DFT results

AlAs (aluminum arsenide), W dopant on an Al site by r²SCAN → Bader charge of the W atom (defect charge +1) 1.02 e
5-layer stack of BN in Ab Bc Ab Ca Ab stacking, atomic planes listed from the bottom, A/B/C for anions and a/b/c for cations by rev-vdW-DF2 with spin-orbit coupling (remark: not checked against measurements) → valence band maximum relative to the vacuum above (at 0.98 of the way from Γ to K) -5.952 eV, share of the valence band maximum on layer 1 from the bottom 0.00 %, share of the valence band maximum on layer 2 from the bottom 0.00 %, share of the valence band maximum on layer 3 from the bottom 2 %, share of the valence band maximum on layer 4 from the bottom 93 %, share of the valence band maximum on layer 5 from the bottom 5 %
gas-phase reaction Zr(vinyl)4 → ZrH(vinyl)3 + C2H2 by r2SCAN-D4//ωB97M-V (remark: not checked against measurements; the saddle lies below the separated products) → activation enthalpy at 298 K (one step) 160.7 kJ/mol
aminated monoclinic HfO2(001) surface carrying 3.8 μ-NH2 and 3.8 μ-OH groups per nm², etch step *Hf + *NH2 + HF(g) + H2O(g) → *Hf-F + H2O(g) + NH3(g) (HF turning NH2 into NH3, with H2O as the proton's relay), cell area 1.06 nm² by r2SCAN+rVV10 (remark: the surface is metastable, as it has a lower form) → Hf-F distance at the transition state (a bond that the reaction forms) 2.25 Å, O-H distance at the transition state (a bond that the reaction forms) 1.21 Å, N-H distance at the transition state (a bond that the reaction forms) 1.55 Å, F-H distance at the transition state (a bond that the reaction breaks) 1.13 Å, O-H distance at the transition state (a bond that the reaction breaks) 1.07 Å, N-Hf distance at the transition state (a bond that the reaction breaks, shorter of two) 2.29 Å
the Σ33 (441)[1-10] symmetric tilt grain boundary in CsCl-type RhAl by LAK + Landauer transport (remark: the same calculation in r2SCAN missed its lab check on pure metals' clean boundaries) → specific resistance 4.18 fΩ m², mean electron reflection probability 62.7 %, Landauer conductance per area 0.1500 ×10¹⁵ S/m²
reaction 5 TaN(s) + (CH3)3CNH2(g) → Ta5N6(s) + 5/4 C(s) + 11/4 CH4(g) by RPBE//rev-vdW-DF2 (remark: not checked against measurements) → electronic reaction energy -1.31 eV, reaction free energy with each gas at 1 bar (200 °C) -2.68 eV, reaction free energy with each gas at 1 bar (300 °C) -2.91 eV, reaction free energy with each gas at 1 bar (400 °C) -3.14 eV
Hf(MeCp)2Me(OMe) adsorbed on β-Si3N4(0001) with 6.0 F and 6.0 NH per nm², coverage 0.67 per nm², intact by HSE06-D3//r2SCAN+rVV10 (remark: not checked against measurements) → adsorption energy (negative if bound) -0.82 eV
InGaZnO4 (IGZO) [P2/m, no. 10], complex formed by a W dopant on an In site and antisite Zn on the Ga sublattice, cation-ordered supercell, global-minimum configuration found per charge state by HSE (remark: the supercell may bias an open shell's anisotropy; its two charges lie on unlike sites or axes; not checked against measurements) → transition level above the valence band top at a hydrostatic volume change of -1.5% (+1/0) 2.888 eV, transition level above the valence band top at -2% biaxial strain in the (001) plane (+1/0) 3.107 eV, transition level above the valence band top at -1% strain under uniaxial stress along [100] (+1/0) 2.960 eV, transition level above the valence band top at +1% strain under uniaxial stress along [100] (+1/0) 2.936 eV
N on O's site in amorphous Ga-Zn oxide (Ga:Zn = 5:1), at an O site originally bonded to Ga at 1.87 Å, Ga at 1.93 Å, Ga at 1.95 Å, Fermi level at the conduction band minimum, against ½N2 and ½O2 by r²SCAN (remark: a learned potential made the glass; not checked against measurements, and a related check on crystals missed; one site in one model) → formation energy (charge +1) 5.89 eV, formation energy (charge -1) 3.57 eV
gas-phase dissociative ionization e⁻ + Hthd → (CH3)3CC(OH)CHCO + tBu⁺ + 2 e⁻, parent molecule: 2,2,6,6-tetramethyl-3,5-heptanedione (enol) by PBE0-D3(BJ)//ωB97X-D3(BJ) → thermochemical threshold energy at 0 K 10.15 eV
Si–O bond cleavage by aqueous HF2⁻ at Si(OH)2-O in the Si(OH)2O(SiH2O)2 ring (a cluster model of strained SiO2), microsolvated by 3 extra waters, 1 mol/L etchant, associative route by PBE0-D3(BJ)/SMD//B3LYP-D4 (remark: this method missed its lab check) → Gibbs energy barrier at 25 °C (largest rise from the reactants or any minimum reached first) 47.4 kJ/mol, log10 of the Eyring rate per bond in s⁻¹ (25 °C, 1 mol/L of etchant) 4.5
SiH2Cl2* → SiHCl2* + H* on Co/Si-terminated CoSi(100) by RPBE//rev-vdW-DF2 (remark: it probably has a faster way to split) → activation barrier from the adsorbed reactant 0.32 eV, energy of the transition state relative to the gas-phase reactant -0.40 eV